Simulation summary

| Formula | Case | Functional | Remark | Lowest zone-center optical phonon frequency of the 40-atom cell without LO-TO splitting [cm⁻¹] | Highest optic-mode wavenumber at the Brillouin-zone centre (cell of 40 atoms, LO–TO splitting omitted) [cm⁻¹] |
|---|---|---|---|---|---|
| perovskite-type SrTiO3 in which barium replaces 4 of the strontium atoms in 8 formula units | one quasi-random cell, (111) film at -2% biaxial strain, space group Cc | PBEsol | not checked against measurements; for one orientation of the dopants | 92 | 825 |